When CuIr2Rh2 (Cm, no. 8) (under an applied pressure of 5 GPa) is calculated with r2SCAN meta-GGA, the density of states within about 0.2 eV of the Fermi level is 0.916 states/eV per atom.
We ran HISS+SOC on CuLa2NiSb2 (P-6m2, no. 187) and found that its density of states within about 0.2 eV of the Fermi level is 0.674 states/eV per atom.